DFT results

With BEEF-vdW on rescaled rev-vdW-DF2 geometries, we obtain for outward diffusion of B at the Al/Co-terminated CoAl(110) surface (1.5 B atoms/nm², from its most stable site 2.15 to 4.3 Å deep to that up to 2.15 Å deep) (remark: not checked against measurements; a whole plane shifted sideways, so it may depend on the slab's size; not the effective barrier, as the route passes a lower minimum that would trap the atom) an energy of the saddle point relative to the starting site, without zero-point energy of 0.58 eV.

With BEEF-vdW on rescaled rev-vdW-DF2 geometries, we obtain for inward diffusion of N at the Si/Ti-terminated Ti5Si3(0001) surface (the most weakly bound atom of an adsorbed layer of 10.4 N atoms/nm² (5 per cell), with the others left on the surface, from its most stable site up to 2.15 Å deep to that 2.15 to 4.3 Å deep) (remark: not checked against measurements; metastable, as a structure with one of the layer's atoms under the surface lies lower; a lower minimum on the outer side makes the barrier from there higher; not the effective barrier, as the route passes a lower minimum that would trap the atom) an energy of the saddle point relative to the starting site, without zero-point energy of 2.33 eV.

Calculations on F out-diffusion at Si-terminated TaSi2(10-12) (most weakly bound atom of a 4.9 atoms/nm² F adlayer (5 per cell), the rest remaining adsorbed, from its most stable site at a depth of 2.15–4.3 Å to its most stable subsurface site within 2.15 Å of the surface) with BEEF-vdW on rescaled rev-vdW-DF2 geometries (remark: not checked against measurements; a host atom moved far off its site; a lower route may have been missed; the saddle leads to a state with a displaced host atom; not the effective barrier, as the route passes a lower minimum that would trap the atom) yield an energy of the saddle point relative to the starting site, without zero-point energy of 0.70 eV.

With RPBE on rescaled rev-vdW-DF2 geometries, we obtain for inward diffusion of O at the Ir(100) surface (1.7 O atoms/nm², from its most stable site up to 2.15 Å deep to that 2.15 to 4.3 Å deep) (remark: not checked against measurements; the real surface reconstructs, unlike this one; the saddle leads to a state with a displaced host atom; not the effective barrier, as the route passes a lower minimum that would trap the atom) an energy of the saddle point relative to the starting site, without zero-point energy of 1.55 eV.

Calculations on N out-diffusion at Al-terminated Al3Ti(110) (most weakly bound atom of a 10.0 atoms/nm² N adlayer (7 per cell), the rest remaining adsorbed, from its most stable site at a depth of 2.15–5 Å to its most stable subsurface site within 2.15 Å of the surface) with r2SCAN+rVV10 on rescaled rev-vdW-DF2 geometries (remark: not checked against measurements; the layer reconstructs the surface, and other reconstructions may be lower; a whole plane shifted sideways, so it may depend on the slab's size; the saddle leads to a state with a displaced host atom; not the effective barrier, as the route passes a lower minimum that would trap the atom) yield an energy of the saddle point relative to the starting site, without zero-point energy of 0.55 eV.

With BEEF-vdW on rescaled rev-vdW-DF2 geometries, we obtain for inward diffusion of F at the N-terminated ε-TaN(10-11) surface (weakest-bound F_ads of 4 per cell (4.8 atoms nm⁻²), starting in the first 2.15 Å below the surface and ending 2.15–4.3 Å below it, both at minimum-energy sites, coadsorbates staying on the surface) (remark: not checked against measurements; metastable, as a structure with a displaced host atom lies lower; the saddle leads to a state with a displaced host atom; not the effective barrier, as the route passes a lower minimum that would trap the atom) an energy of the saddle point relative to the starting site, without zero-point energy of 0.57 eV.

With r2SCAN+rVV10 on rescaled rev-vdW-DF2 geometries, we obtain for outward N migration at the mixed Si/Ti termination of C54-TiSi2(131) (axes a < b < c, the most weakly bound atom of an adsorbed layer of 9.5 N atoms/nm² (7 per cell), with the others left on the surface, from its most stable site 2.15 to 4.3 Å deep to that up to 2.15 Å deep) (remark: not checked against measurements; the layer reconstructs the surface, and other reconstructions may be lower; not the effective barrier, as the route passes a lower minimum that would trap the atom) an energy of the saddle point relative to the starting site, without zero-point energy of 0.08 eV.

With BEEF-vdW on rescaled rev-vdW-DF2 geometries, we obtain for inward transport of atomic nitrogen at the ScSi (010) facet terminated by scandium (axes c < a < b, the most weakly bound atom of an adsorbed layer of 5.2 N atoms/nm² (3 per cell), with the others left on the surface, from its most stable site up to 2.15 Å deep to that 2.15 to 4.3 Å deep) (remark: not checked against measurements; not the effective barrier, as the route passes a lower minimum that would trap the atom) an energy of the saddle point relative to the starting site, without zero-point energy of 0.61 eV.

Calculations on inward diffusion of N at the Al/Rh-terminated RhAl(110) surface (1.3 N atoms/nm², from its most stable site up to 2.15 Å deep to that 2.15 to 4.3 Å deep) with rev-vdW-DF2 (remark: not checked against measurements; not the effective barrier, as the route passes a lower minimum that would trap the atom) yield an energy of the saddle point relative to the starting site, without zero-point energy of 1.20 eV.

Calculations on O out-diffusion at the Si-terminated hex-MoSi2(10-11) surface (O areal density 1.4 nm⁻², from the energetically preferred site 2.15–4.3 Å below the surface to that in the top 2.15 Å) with BEEF-vdW on rescaled rev-vdW-DF2 geometries (remark: not checked against measurements; not the effective barrier, as the route passes a lower minimum that would trap the atom) yield an energy of the saddle point relative to the starting site, without zero-point energy of 0.35 eV.

Calculations on inward hopping of H at the Ru (10-11) facet (weakest-bound H_ads of 10 per cell (15.1 atoms nm⁻²), starting in the first 2.15 Å below the surface and ending 2.15–4.3 Å below it, both at minimum-energy sites, coadsorbates staying on the surface) with rev-vdW-DF2 (remark: not checked against measurements; not the effective barrier, as the route passes a lower minimum that would trap the atom) yield an energy of the saddle point relative to the starting site, without zero-point energy of 0.50 eV.

With r2SCAN+rVV10 on rescaled rev-vdW-DF2 geometries, we obtain for outdiffusion of atomic fluorine at the nickel/silicon-terminated NiSi(010) surface (axes b < a < c, 1.7 F atoms/nm², from its most stable site up to 2.15 Å deep to that on the surface) (remark: not checked against measurements; metastable, as a structure with a displaced host atom lies lower; the saddle leads to a state with a displaced host atom; not the effective barrier, as the route passes a lower minimum that would trap the atom) an energy of the saddle point relative to the starting site, without zero-point energy of 0.03 eV.